DFT-PBE predicts that TaW$_{3}$O$_{8}$ (space group P2/m) has a density of states within about 0.4 eV of the Fermi level of 0.390 states/eV per atom, a shear modulus (Hill average) of 137.3 GPa and a Young's modulus (Hill average) of 353.6 GPa.